Calculated properties

monoclinic YAlGeO5 (C2/c)
functional: DFT (r2SCAN)
effective mass m_n* for electrons 9° away from the c axis: 0.41 m_e
electron effective mass at 9° from the normal to the bc plane: 0.47 m_e
electron effective mass along the b axis: 0.51 m_e

orthorhombic Li2NiBr4 (Cmmm)
functional: r2SCAN+U
electron effective mass along the c axis: 1.7 m_e
electron effective mass along [100]: 4.2 m_e

tetragonal LiZnPdF6 (P4_2nm)
functional: DFT (r2SCAN)
effective mass of electrons in the (001) plane: 1.7 m_e
electron effective mass along the c axis: 17 m_e

triclinic Sr3CaBi2O9 (P-1)
functional: DFT (r2SCAN)
m_e* at 2° from a: 0.57 m_e
electron effective mass along the b axis: 0.96 m_e
effective electron mass at 2° to the ab-plane normal: 1.2 m_e

BaFe3(CO3)4 (R3)
functional: r2SCAN+U
effective mass of electrons in the (001) plane: 9.6 m_e
electron effective mass along the c axis: 14 m_e

HgIn4Br4 (C2/m)
functional: r2SCAN+rVV10
electron effective mass along the b axis: 0.31 m_e
effective electron mass at 21° to the ab-plane normal: 0.32 m_e
conduction-band effective mass along the [10−1] axis: 0.65 m_e

KVO2Cl (P21/m)
functional: r2SCAN+U
electron effective mass along the b axis: 1.6 m_e
electron effective mass along the c axis: 7.1 m_e
electron effective mass m* parallel to the reciprocal axis a*: 19 m_e

orthorhombic NaAgCdF4 (Imma)
functional: DFT (r2SCAN)
electron effective mass along the b axis: 0.53 m_e
electron effective mass along the c axis: 0.53 m_e
electron effective mass along [100]: 0.58 m_e